{"compound": "SiH2OC(CH3)(CHC(CH3)(O)) adsorbed on the Mo (321) facet", "method": "rev-vdW-DF2", "smallest bond length between C of the adsorbate and Mo of the surface [angstrom]": 2.18, "smallest bond length between O of the adsorbate and Mo of the surface [angstrom]": 2.06, "smallest bond length between H of the adsorbate and Mo of the surface [angstrom]": 1.87, "smallest bond length between Si of the adsorbate and Mo of the surface [angstrom]": 2.51, "maximum C–C bond distance in the adsorbate [angstrom]": 1.53, "longest intra-adsorbate C-O bond length [angstrom]": 1.42}